SrInAsO [P6₃mc, hexagonal] was studied in r2SCAN + spin-orbit coupling, where its relaxation-time-normalized electrical conductivity of the undoped crystal at 600 K equals 9.4e-06 ×10¹⁸ per Ω m s. Within HSE06 + spin-orbit coupling, bismuth selenoiodide [Pnma, orthorhombic] is found to have an intrinsic electrical conductivity in the a direction divided by the relaxation time at 600 K of 8.5e-06 ×10¹⁸ per Ω m s, an undoped conductivity σ along lattice vector b divided by scattering time τ at 600 K of 3.8e-05 ×10¹⁸ per Ω m s and an undoped conductivity σ along lattice vector c divided by scattering time τ at 600 K of 1.4e-05 ×10¹⁸ per Ω m s. fibrous red phosphorus (P) was studied in r2SCAN + spin-orbit coupling, where its intrinsic electrical conductivity in the most conductive direction divided by the relaxation time at 900 K equals 0.00017 ×10¹⁸ per Ω m s. Within HSE06 + spin-orbit coupling, SrSnTa2O7 [I-4m2] is found to have a relaxation-time-normalized electrical conductivity of the undoped crystal at 600 K of 2.2e-05 ×10¹⁸ per Ω m s.